Calculated properties

Within r²SCAN, Si migration by the interstitial mechanism in Zr [P63/mmc] is found to have a local magnetic moment on Si in the most stable configuration of 0.0 μ_B, a defect relaxation volume in the ground state of 20.3 Å³ and a shortest Si-Zr distance in the lowest-energy state of 2.51 Å.